* gas-phase oxidative addition Ru(cod)(CO)2 + H2O → RuH(cod)(OH)(CO)2, cod: 1,5-cyclooctadiene: ωB97X-D3(BJ) O···H distance for the cleaved bond in the product 2.50 Å, BO_Mayer(O–H) of the broken bond in the product 0.00, length of the new ruthenium–oxygen bond in the reaction product 2.09 Å, Mayer bond order of the new Ru-O bond in the product 0.73, length of the new ruthenium–hydrogen bond in the reaction product 1.58 Å, Mayer bond order of the new Ru-H bond in the product 0.89